With r²SCAN, we obtain for the (021) surface of La3Ni3Ga (Cmcm) (no spin) a surface energy γ of 0.88 J m⁻². Calculations on the (010) facet of orthorhombic yttrium molybdenum oxide (Y4Mo4O11) (Pbam) with r²SCAN yield a surface energy γ of 1.58 J m⁻². Calculations on the (001) facet of tetragonal zinc aluminum telluride (ZnAl2Te4) (I-42m) with r2SCAN+rVV10 yield a surface energy γ of 0.48 J m⁻². Calculations on the (211) surface of ScPd (Pm-3m) with r²SCAN yield a surface energy γ of 1.45 J m⁻². With r²SCAN, we obtain for rhombohedral C1 N1 Ti2 (10-14) (R-3m) a surface energy γ of 1.57 J m⁻². With r2SCAN+D4, we obtain for orthorhombic Ge1 Te1 (100) (Pnma) a surface energy γ of 0.19 J m⁻². Calculations on the (01-12) facet of trigonal scandium carbide (Sc2C) (P-3m1) with r2SCAN+rVV10 yield a surface energy γ of 1.40 J m⁻². Calculations on the (103) facet of monoclinic platinum silicide (Pt6Si5) (P2_1/m) with RPBE yield a surface energy γ of 1.20 J m⁻². With r2SCAN+rVV10, we obtain for the (010) surface of Ag2CdGeTe3Se (P1) a surface energy γ of 0.38 J m⁻². Calculations on the (001) facet of monoclinic barium manganese iron oxide (BaMn2Fe4O11) (Cc) with r2SCAN+U (remark: may be polar) yield a surface energy γ of 1.03 J m⁻². Calculations on hexagonal intermetallic Lu3In (20-21) (P6_3/mmc) with r²SCAN yield a surface energy γ of 1.12 J m⁻². Calculations on the (11-21) facet of hexagonal calcium palladium arsenide (Ca2Pd4As3) (P-62m) with r²SCAN yield a surface energy γ of 0.94 J m⁻². Calculations on tetragonal intermetallic Nb7IrGa24 (211) (P4/mmm) with r²SCAN yield a surface energy γ of 1.29 J m⁻². With r2SCAN+rVV10, we obtain for orthorhombic intermetallic Ca2Au2Bi (151) (Cmmm) a surface energy γ of 0.83 J m⁻². Calculations on B2 LiPd (100) with GGA-PBEsol yield a surface energy γ of 1.33 J m⁻². With r²SCAN, we obtain for the (010) facet of monoclinic lead titanium oxide (PbTi3O7) (P2_1/m) a surface energy γ of 0.77 J m⁻². Calculations on the (11-2) facet of monoclinic lanthanum bismuth oxide (LaBiO4) (P2_1/c) with r2SCAN+rVV10 (remark: perhaps lowered by a distortion) yield a surface energy γ of 0.99 J m⁻². With r²SCAN, we obtain for the (01-12) surface of Mn3Pd5Sn2 (R-3m) a surface energy γ of 1.33 J m⁻². Calculations on the (001) surface of V3GaO (Cmcm) with r²SCAN yield a surface energy γ of 1.79 J m⁻². Calculations on the (210) facet of cubic praseodymium thallium nitride (Pr3TlN) (Pm-3m) with r²SCAN yield a surface energy γ of 1.17 J m⁻². Calculations on monoclinic Ca1 La1 Mg1 O6 Ta1 (010) (Pc) with r²SCAN yield a surface energy γ of 1.35 J m⁻². Calculations on monoclinic intermetallic Ti3Pd7 (10-1) (C2/m) with r²SCAN yield a surface energy γ of 2.04 J m⁻². Calculations on the (001) facet of spiroffite (Mn2Te3O8) with r2SCAN+rVV10 yield a surface energy γ of 0.55 J m⁻². Calculations on the (1-20) facet of monoclinic lanthanum cobalt oxide (LaCoO3) (C2/c) with r²SCAN yield a surface energy γ of 1.22 J m⁻². Measurements on Pb (Fm-3m) find a mean surface energy of 0.56 J/m² (generally measured just below the melting point). With r²SCAN, we obtain for the (110) surface of Pb (Fm-3m) a surface energy γ of 0.34 J m⁻². Calculations on the (3-2-12) surface of Mg3RuO6 (R-3) with r²SCAN yield a surface energy γ of 1.09 J m⁻². Calculations on the (10-10) surface of Pt2Si3 (P63/mmc) with r²SCAN yield a surface energy γ of 1.13 J m⁻². Calculations on orthorhombic intermetallic Er3Rh3Ga8 (010) (Immm) with r²SCAN yield a surface energy γ of 1.44 J m⁻². With r²SCAN, we obtain for triclinic Ga20 La12 O47 S1 (1-11) (P1) a surface energy γ of 1.15 J m⁻². Calculations on orthorhombic intermetallic MgPtZn (041) (Cmcm) with r²SCAN yield a surface energy γ of 1.17 J m⁻². With r²SCAN, we obtain for the (01-12) facet of rhombohedral lithium strontium ruthenium oxide (LiSr3RuO6) (R-3c) (remark: may be polar) a surface energy γ of 1.49 J m⁻². With GGA-PBEsol, we obtain for the (221) facet of cubic titanium copper oxide (Ti3Cu2O) (P4_132) a surface energy γ of 2.10 J m⁻².